Nb3Sb on amorphous ZrO2; r²SCAN (remark: a learned potential made the glass); vacuum work function of the electrode cleaved from the insulator 3.95 eV; work of separation W$_{sep}$ without relaxation 1.29 J m-2
amorphous Zr0.9Ba0.1O1.9 on GaN; r²SCAN (remark: a learned potential made the glass); volumetric mass density of the gate dielectric 5.26 g/cm³; electronic contribution to the insulator's dielectric constant 4.34
Fm-3m Ag(100) on P42/mnm MgF2(100); r²SCAN+rVV10 (remark: this method failed a lab check: work of separation); interface separation energy 0.348 J m-2
GeIn$_{2}$N$_{4}$Zn (space group I$\bar{4}$2m, No. 121); HSE06 with spin-orbit coupling where it matters, at 300 K; HSE06 electron DOS mass 0.14 m_e
Pm-3m ScPd3(110) on Pnma PrScO3(100); r²SCAN+rVV10 (remark: this method failed a lab check: work of separation); interface separation energy 2.30 J m-2
MgAl$_{2}$O$_{4}$ (110) (Fd$\bar{3}$m)/SiGe (110) (F$\bar{4}$3m); r²SCAN+rVV10; interface separation energy 1.44 J m-2; shortest nearest-neighbor distance across the interface 1.75 Å; interface dipole barrier -1.71 eV
TlInSe$_{2}$ (110) (I4/mcm)/MgB$_{7}$ (001) (Imma); r²SCAN+rVV10; interface separation energy 1.32 J m-2; shortest nearest-neighbor distance across the interface 2.01 Å; interface dipole barrier -0.562 eV
BaSiN$_{2}$ (010) (Cmce)/BP (110) (F$\bar{4}$3m) heterojunction; r²SCAN+rVV10 with HSE06 band edges; E$_{v}$(BaSiN$_{2}$) - E$_{v}$(BP) 0.568 eV; E$_{c}$(BaSiN$_{2}$) - E$_{c}$(BP) 2.76 eV